DFT results

| crystal | system | theory | remark | ΔφBn on switching P from pointing toward the electrode to pointing away from it [eV] |
|---|---|---|---|---|
| orthorhombic (Pca2_1) Hf₀.₅Zr₀.₅O₂(001) ferroelectric capacitor with Mo(110) electrodes at zero bias | 8 cation planes thick, ordered alloy, bcc Mo strained to fit the film, abrupt single-domain model, polarization counted from cubic fluorite, with 1/2 O removed and 1/2 F added for each outermost cation at its top interface, at the top electrode | PBEsol with a finer k-mesh on r2SCAN+rVV10 geometries | the same calculation in r2SCAN+rVV10 missed its lab check; includes any change in the interface's bonding | 0.03 |